Simulation summary

formula; space group; system; theory; remark; result
Y3C; -; (11-20) film, ~7 Å thick, outermost Y replaced by La; HSE06; -; work function 2.45 eV
Y4As3Sb; Cmmm; -; rMS-RPBEl; -; density of states within about 0.4 eV of the Fermi level 0.122 states/eV per atom
Sr3In7Ga4; P-1, no. 2; neutral Sr-on-In antisite defect (Sr_In) (5-fold site), cell size N_atoms = 28; optB88-vdW; -; density of states within about 0.4 eV of the Fermi level 0.384 states/eV per atom
Co5BSi2; I4/mcm, no. 140; (101) slab, 7.7 Å thick film; r²SCAN; -; "density of states within about 0.2 eV of the Fermi level 0.456 states/eV per atom; spin polarisation near the Fermi level -28.20 %; largest spin moment on one atom 1.520 μB"
Ti2Sn; I4/mmm; (001) surface, 9.0 Å film; LDA; -; work function 3.76 eV
Li4Ba2Cd4SiGe3; Cm; -; r²SCAN; -; density of states within about 0.4 eV of the Fermi level 0.226 states/eV per atom
GeSb2SeTe3; Pm; P substituting for Se (3-fold site), 1 in 4; rev-vdW-DF2; -; substitution energy 1.07 eV
MgVN2; R-3m, no. 166; (10-10) slab, 5.8 Å thick film; HISS; doubtful: this k-mesh is coarse for a metal; work function 3.73 eV
AgHg2GaSe4; I-42m, no. 121; substitutional Tl impurity at the Hg site (Tl_Hg), 1 out of 8; GGA-PBEsol; -; substitution energy 0.36 eV
Hf8Sn; I4/mmm, no. 139; (101) slab, 7.8 Å thick film; GGA-PBEsol; -; work function 3.63 eV
NbMn8Ru3; P3m1, no. 156; neutral Ru vacancy (V_Ru) (next to 12 Mn, 3 Nb and 1 Ru), cell size N_atoms = 36; r²SCAN; -; density of states within about 0.4 eV of the Fermi level 1.093 states/eV per atom
La6PSb5; C2/m, no. 12; -; r²SCAN; -; "lattice constant a 7.944 Å; lattice constant b 13.75 Å; lattice constant c 7.936 Å; density 5.988 g/cm³; mean distance to the nearest neighbour 3.176 Å; β of the conventional cell 109.5 °"